Simulation summary

formula, symmetry, case, theory, remark, result
4H-SiC, -, "tungsten interstitial, N↑ − N↓ equivalent to 1 μB at q = +3 and 0 μB at q = +2", r²SCAN + one-dimensional multiphonon theory with HSE06 coupling, "the repulsion is overstated; depends on where the coupling is taken; such values missed their lab check badly, and real capture can be far faster", "direct non-radiative multiphonon capture cross-section for holes at 300 K, defect initially in charge state +2 2.3e-20 cm²"
beta-Ga2O3, C2/m, "C on O's site, on the O site with 3 Ga neighbours at a mean 1.91 Å, net spin 1 μB at charge +3 and 0 μB at charge +2, in a metastable form at charge +3", HSE06 + one-dimensional multiphonon theory, "it has rearranged away from the named sites; one charge is never the lowest (negative U); from an extrapolated curve; other routes probably dominate; such values missed their lab check badly, and real capture can be far faster", "electron capture cross-section σn at 300 K via direct multiphonon emission, defect charge q = +3 before capture 1.2e-16 cm²; electron capture cross-section σn at 150 K via direct multiphonon emission, defect charge q = +3 before capture 5e-17 cm²; electron capture cross-section σn at 450 K via direct multiphonon emission, defect charge q = +3 before capture 2.8e-16 cm²; nonradiative electron capture coefficient at 300 K, direct multiphonon emission, for a center initially in charge state +3 2.8e-09 cm³/s; activation energy of the electron capture cross-section near 300 K, charge state +3 0.05 eV"
wurtzite GaN, P63mc, "Sb on N's site, net spin 1 μB at charge +3 and 2 μB at charge +2", r²SCAN + one-dimensional multiphonon theory with HSE06 coupling, "the spin is unsure; a lower electronic state was found; one charge would lose its carrier to a band; from an extrapolated curve; other routes probably dominate; such values missed their lab check badly, and real capture can be far faster", "electron capture cross-section σn at 300 K via direct multiphonon emission, defect charge q = +3 before capture 1.5e-16 cm²"
ZnGaInO4, P2/m, "zinc-on-gallium antisite defect, ordered cations, spin moment of 1 μB in the 0 charge state and 0 μB in the -1 charge state", DD-r²SCAN + one-dimensional multiphonon theory with HSE06 coupling, "the carrier changes its orbital on the way; from an extrapolated curve; other routes probably dominate; such values missed their lab check badly, and real capture can be far faster", "direct non-radiative multiphonon capture cross-section for holes at 300 K, defect initially in charge state -1 1.1e-15 cm²"
zinc blende Si0.5Ge0.5, -, "cobalt substituting for silicon, ordered alloy, total magnetic moment 1 μB for q = 0 and 2 μB for q = -1", r²SCAN + one-dimensional multiphonon theory with HSE06 coupling, "may be a broken-symmetry spin state; from an extrapolated curve; other routes probably dominate; such values missed their lab check badly, and real capture can be far faster", "electron capture cross-section σn at 300 K via direct multiphonon emission, defect charge q = 0 before capture 5.3e-24 cm²"
β-Si3N4, -, "silicon interstitial, N↑ − N↓ equivalent to 0 μB at q = 0 and 1 μB at q = -1", HSE06 + one-dimensional multiphonon theory, "the spin is unsure; a lower electronic state was found; one vibration describes it poorly; from an extrapolated curve; near or past the s-wave limit, so it only shows fast capture; depends on where the coupling is taken; such values missed their lab check badly, and real capture can be far faster", "electron capture cross-section σn at 300 K via direct multiphonon emission, defect charge q = 0 before capture 3.3e-13 cm²; electron capture cross-section σn at 150 K via direct multiphonon emission, defect charge q = 0 before capture 4.4e-13 cm²; electron capture cross-section σn at 450 K via direct multiphonon emission, defect charge q = 0 before capture 2.8e-13 cm²; nonradiative electron capture coefficient at 300 K, direct multiphonon emission, for a center initially in charge state 0 4.6e-06 cm³/s; activation energy of the electron capture cross-section near 300 K, charge state 0 -0.01 eV"
monoclinic ZrO2, P21/c, "osmium substituting for zirconium, N↑ − N↓ equivalent to 2 μB at q = 0 and 1 μB at q = -1", DD-r²SCAN + one-dimensional multiphonon theory with HSE06 coupling, "depends on where the coupling is taken; such values missed their lab check badly, and real capture can be far faster", "electron capture cross-section σn at 300 K via direct multiphonon emission, defect charge q = 0 before capture 1e-17 cm²"
InP, -, "gallium substituting for phosphorus, N↑ − N↓ equivalent to 2 μB at q = 0 and 1 μB at q = -1", HSE06 + one-dimensional multiphonon theory, "the spin is unsure; the carrier changes its orbital on the way; from an extrapolated curve; other routes probably dominate; such values missed their lab check badly, and real capture can be far faster", "direct non-radiative multiphonon capture cross-section for holes at 300 K, defect initially in charge state -1 2.1e-18 cm²; direct non-radiative multiphonon capture cross-section for holes at 150 K, defect initially in charge state -1 2.4e-20 cm²; direct non-radiative multiphonon capture cross-section for holes at 450 K, defect initially in charge state -1 3e-17 cm²; direct multiphonon rate coefficient for hole capture at T = 300 K into the defect with initial charge q = -1 3e-11 cm³/s; apparent activation energy Eσ for hole capture at charge -1, from the cross-section near 300 K 0.18 eV"
zircon-type HfSiO4, -, "aluminum substituting for silicon, N↑ − N↓ equivalent to 1 μB at q = 0 and 0 μB at q = -1", HSE06 + one-dimensional multiphonon theory, "the same atoms are lower as another defect; the carrier changes its orbital on the way; from an extrapolated curve; near or past the s-wave limit, so it only shows fast capture; such values missed their lab check badly, and real capture can be far faster", "direct non-radiative multiphonon capture cross-section for holes at 300 K, defect initially in charge state -1 7.6e-13 cm²; direct non-radiative multiphonon capture cross-section for holes at 150 K, defect initially in charge state -1 1.3e-12 cm²; direct non-radiative multiphonon capture cross-section for holes at 450 K, defect initially in charge state -1 5.8e-13 cm²; direct multiphonon rate coefficient for hole capture at T = 300 K into the defect with initial charge q = -1 4.7e-06 cm³/s; apparent activation energy Eσ for hole capture at charge -1, from the cross-section near 300 K -0.02 eV"
Ge, -, "bismuth–vacancy complex (Bi_Ge–Vac_Ge), N↑ − N↓ equivalent to 2 μB at q = -1 and 1 μB at q = -2", HISS + one-dimensional multiphonon theory with HSE06 coupling, "the spin is unsure; from an extrapolated curve; such values missed their lab check badly, and real capture can be far faster", "electron capture cross-section σn at 300 K via direct multiphonon emission, defect charge q = -1 before capture 5.8e-20 cm²"
m-HfO2, -, "arsenic substituting for oxygen, O sublattice position coordinated by 3 Hf atoms, mean separation 2.08 Å, total spin magnetization 0 μB (charge state +7), 1 μB (charge state +6)", HISS + one-dimensional multiphonon theory with HSE06 coupling, "it has rearranged away from the named sites; one charge is never the lowest (negative U); an unsure charge correction; the carrier changes its orbital on the way; one vibration describes it poorly; from an extrapolated curve; other routes probably dominate; such values missed their lab check badly, and real capture can be far faster", "electron capture cross-section σn at 300 K via direct multiphonon emission, defect charge q = +7 before capture 4.3e-15 cm²"
Si, -, "tellurium–vacancy complex (Te_Si–Vac_Si), N↑ − N↓ equivalent to 2 μB at q = 0 and 1 μB at q = -1", r²SCAN + one-dimensional multiphonon theory with HSE06 coupling, "the spin is unsure; such values missed their lab check badly, and real capture can be far faster", "electron capture cross-section σn at 300 K via direct multiphonon emission, defect charge q = 0 before capture 9.9e-16 cm²"
bixbyite In2O3, -, "oxygen interstitial, N↑ − N↓ equivalent to 1 μB at q = -1 and 0 μB at q = -2", DD-r²SCAN + one-dimensional multiphonon theory with HSE06 coupling, "one charge is never the lowest (negative U); the host also self-traps holes; from an extrapolated curve; other routes probably dominate; such values missed their lab check badly, and real capture can be far faster", "direct non-radiative multiphonon capture cross-section for holes at 300 K, defect initially in charge state -2 4.6e-19 cm²"
AlN, -, "mercury substituting for aluminum, N↑ − N↓ equivalent to 1 μB at q = 0 and 0 μB at q = -1", DD-r²SCAN + one-dimensional multiphonon theory with HSE06 coupling, "from an extrapolated curve; other routes probably dominate; near or past the s-wave limit, so it only shows fast capture; such values missed their lab check badly, and real capture can be far faster", "direct non-radiative multiphonon capture cross-section for holes at 300 K, defect initially in charge state -1 6e-17 cm²"
GaAs, -, "titanium substituting for gallium, N↑ − N↓ equivalent to 0 μB at q = +1 and 1 μB at q = 0", HISS + one-dimensional multiphonon theory with HSE06 coupling, "other routes probably dominate; such values missed their lab check badly, and real capture can be far faster", "direct non-radiative multiphonon capture cross-section for holes at 300 K, defect initially in charge state 0 8.3e-20 cm²"
quartz (SiO2), P3221, "tin substituting for silicon, N↑ − N↓ equivalent to 0 μB at q = 0 and 1 μB at q = -1", HSE06 + one-dimensional multiphonon theory, "the same atoms are lower as another defect; one vibration describes it poorly; near or past the s-wave limit, so it only shows fast capture; such values missed their lab check badly, and real capture can be far faster", "electron capture cross-section σn at 300 K via direct multiphonon emission, defect charge q = 0 before capture 5.2e-13 cm²; electron capture cross-section σn at 150 K via direct multiphonon emission, defect charge q = 0 before capture 7.2e-13 cm²; electron capture cross-section σn at 450 K via direct multiphonon emission, defect charge q = 0 before capture 4e-13 cm²; nonradiative electron capture coefficient at 300 K, direct multiphonon emission, for a center initially in charge state 0 8.7e-06 cm³/s; activation energy of the electron capture cross-section near 300 K, charge state 0 -0.01 eV"
α-Al2O3, R-3c, "ruthenium interstitial, N↑ − N↓ equivalent to 2 μB at q = 0 and 1 μB at q = -1", HSE06 + one-dimensional multiphonon theory, "the spin is unsure; a lower electronic state was found; one charge is never the lowest (negative U); one vibration describes it poorly; from an extrapolated curve; such values missed their lab check badly, and real capture can be far faster", "electron capture cross-section σn at 300 K via direct multiphonon emission, defect charge q = 0 before capture 5.3e-24 cm²; electron capture cross-section σn at 450 K via direct multiphonon emission, defect charge q = 0 before capture 8.4e-21 cm²; nonradiative electron capture coefficient at 300 K, direct multiphonon emission, for a center initially in charge state 0 9.9e-17 cm³/s"
A-La2O3, -, "hydrogen interstitial, M_tot = 1 μ_B at q = 0, M_tot = 0 μ_B at q = -1, metastable state at q = 0", DD-r²SCAN + one-dimensional multiphonon theory with HSE06 coupling, "one charge is never the lowest (negative U); the host also self-traps holes; from an extrapolated curve; other routes probably dominate; near or past the s-wave limit, so it only shows fast capture; such values missed their lab check badly, and real capture can be far faster", "direct non-radiative multiphonon capture cross-section for holes at 300 K, defect initially in charge state -1 5.4e-17 cm²"
HfZrO4, Pc, "Cu on Hf's site, net spin 2 μB at charge -1 and 1 μB at charge -2", DD-r²SCAN + one-dimensional multiphonon theory with HSE06 coupling, "the host also self-traps holes; near or past the s-wave limit, so it only shows fast capture; such values missed their lab check badly, and real capture can be far faster", "direct non-radiative multiphonon capture cross-section for holes at 300 K, defect initially in charge state -2 1.4e-15 cm²"
CuAu-I ordered In0.5Ga0.5As, P-4m2, "indium-on-arsenic antisite defect, N↑ − N↓ equivalent to 1 μB at q = +1 and 0 μB at q = 0", HSE06 + one-dimensional multiphonon theory, "other routes probably dominate; such values missed their lab check badly, and real capture can be far faster", "electron capture cross-section σn at 300 K via direct multiphonon emission, defect charge q = +1 before capture 1e-16 cm²; electron capture cross-section σn at 150 K via direct multiphonon emission, defect charge q = +1 before capture 7.2e-17 cm²; electron capture cross-section σn at 450 K via direct multiphonon emission, defect charge q = +1 before capture 1e-16 cm²; nonradiative electron capture coefficient at 300 K, direct multiphonon emission, for a center initially in charge state +1 6.3e-09 cm³/s; activation energy of the electron capture cross-section near 300 K, charge state +1 0.00 eV"